DFT results

barium lanthanum oxide (BaLaO) [P4/nmm] | PBEsol | magnetic moment: 0.0 μ_B/atom
Th2SBr2 [R-3m] | rev-vdW-DF2 | magnetic moment: 0.0 μ_B/atom
MgTc [Pm-3m] | LDA | magnetic moment: 0.0 μ_B/atom
ordered AlTe0.5Se0.5 [R3m] | r²SCAN+rVV10 | magnetic moment: 0.0 μ_B/atom
F6InSb [R-3] | r²SCAN+rVV10 | magnetic moment: 0.0 μ_B/atom
europium aluminum sulfide (EuAl2S4) [Cccm] | r²SCAN (remark: the magnetic order is undecided) | magnetic moment: 1.0 μ_B/atom
BaBS3 [P1] | r²SCAN | magnetic moment: 0.0 μ_B/atom
copper niobium telluride (CuNbTe2) [P21/m] | rev-vdW-DF2 | magnetic moment: 0.0 μ_B/atom
praseodymium gallium telluride (Pr3GaTe2) [Fddd] | r²SCAN+rVV10 (remark: 4f moments left out) | magnetic moment: 0.0 μ_B/atom
potassium arsenide (K3As) [P63/mmc] | HSE06+D3 | magnetic moment: 0.0 μ_B/atom
barium oxide (BaO3) [Aea2] | r²SCAN+rVV10 | magnetic moment: 0.0 μ_B/atom
ZrAuZn2 intermetallic [Cmcm] | r²SCAN | magnetic moment: 0.0 μ_B/atom